First-principles data

Compound, Space group, Case, Theory, Remark, Result
hexagonal niobium boride (NbB₂), P6/mmm, "Mn diffusion via vacancies, substitutional on the Nb site, paired with V_Nb", PBEsol on r2SCAN geometries, the same calculation in r2SCAN missed its lab check; an upper bound, activation energy of diffusion at a fixed vacancy concentration 5.35 eV
wurtzite AlN, P6₃mc, "substitutional Zn on the Al site (Zn_Al), charge +1, spin 1, about Cs symmetry, nucleus: Al with 4 N at 1.88 to 1.89 Å, 3.74 Å from the atom with the most spin, mean of 2 alike", DD-PBE0 on HSE06 geometries, -, quadrupole coupling eQVzz/h of ²⁷Al -2.00 MHz; net spin on the atom (in its Voronoi cell) 0.003 electrons
a free-standing (111) film of 5 cation layers cut from non-polar orthorhombic (Pbcn) Hf0.5Zr0.5O2, -, "indexed on a 4.9 × 5.7 × 5.2 Å cell, Hf and Zr in alternate planes, at -1.5% biaxial strain, bare", one-shot HSE06 on r2SCAN+rVV10 orbitals and geometries, not checked against measurements, energy of the equally strained crystal that it was cut from relative to the bulk monoclinic (P21/c) phase without strain 102.3 meV per cation
bare TiN(100), -, "C atom (in C2H6Al; bonded to 3 H and Al; one of 2 alike) of the adsorbed product of the step AlMe3 → AlMe2* + Me*, coverage 0.86 per nm²", PBEsol ΔSCF on r2SCAN+rVV10 geometries, "its lab check passed, but had no case like this; the program warned about the relaxation's electronic state; the product may have lower forms", "core-level C 1s binding energy (from the Fermi level, calibrated to one measured line) 284.22 eV"
bare Ru(0001), -, "loss peak (mostly the C-O stretch of CO bonded to W; the lower in wavenumber of 2 such) in the infrared difference spectrum (after less before, reacting groups only, field normal to the surface, 20 cm-1 line width) of the step W(CO)5* → W(CO)4* + CO* (earlier: W(CO)6 dissociates at its bond to CO), 1.0 nm² cell", r2SCAN+rVV10, such values missed their lab check in r2SCAN+rVV10; the product may have lower forms, harmonic wavenumber 2032 cm-1
orthorhombic Si₂CN₄, Aea2, "K interstitial defect (Kᵢ), atoms exchanged with reservoirs of the pure elements", rev-vdW-DF2 with HSE06 band edges, a lower state may be missing; not checked against measurements, formation energy with Fermi level in mid gap -0.93 eV; most stable charge with Fermi level in mid gap 1 e
gallium- and phosphorus-doped TiO₂ anatase (1 Ga and 1 P in place of titanium in 16 formula units), -, "most stable of the configurations tested, unstressed", r2SCAN+rVV10, this method missed its lab check; the rutile cell can't hold a distortion that may lower it; these methods wrongly put other TiO2 phases below rutile, energy relative to the rutile phase -2.9 meV per formula unit
Al(C2H5)Cp adsorbed on Al-terminated D023-ZrAl3(110), -, -, rev-vdW-DF2, "some starts fell apart, so it may be short-lived", net Bader charge on the adsorbate -0.46 e; work function change on adsorption (one adsorbate per 1.47 nm²) -0.29 eV; highest harmonic wavenumber of the adsorbate 3142 cm-1